Calculated properties

Calculations on trigonal Mo3MnIn2C2 [P3m1, #156] with RPA@PBEsol (remark: doubtful: it includes the strain energy of another functional's geometry) yield a formation enthalpy of 0.0 eV per atom.

Calculations on orthorhombic C4H6I2N2Zn [Cmcm, #63] (at 4 GPa) with rVV10 (remark: without LO-TO splitting) yield an ω_max(Γ) of 3129 cm⁻¹.

Calculations on orthorhombic Cu2CdSiTe4 [Ama2, #40] (+2.25% shear strain between [100] and [010]) with r²SCAN0 yield a calculated smallest valence-to-conduction band gap at the same k-point of 2.065 eV.

With r²SCAN, we obtain for Zr2Ti4TaMoGe4 [I4mm] a K0 of 154 GPa.

With r²SCAN, we obtain for Ni4V2Ge5 [Ibam] (+1% uniaxial strain along [100]) an electronic DOS in a window of about ±0.4 eV centered on the Fermi energy of 0.640 states/eV per atom, a ΔE vs. the undeformed cell of 0.839 meV atom⁻¹ and a uniaxial stress (tension positive) of 2.001 GPa.

Calculations on rhombohedral In4PSb3 [R3m, #160] (-0.75% uniaxial strain along [0001]) with r²SCAN yield an electronic DOS in a window of about ±0.2 eV centered on the Fermi energy of 0.038 states/eV per atom, a ΔE vs. the undeformed cell of 0.467 meV atom⁻¹ and a uniaxial stress (tension positive) of -0.598 GPa.

With HSE06, we obtain for rhombohedral KNaSrCaBr6 [R3, #146] a calculated smallest valence-to-conduction band gap at the same k-point of 5.703 eV.

Calculations on rock-salt TlCl [Fm-3m] (-1% biaxial strain in the (110) plane) with GAM yield a ΔE vs. the undeformed cell of 0.866 meV atom⁻¹ and an average in-plane normal stress (+ tensile, − compressive) of -0.287 GPa.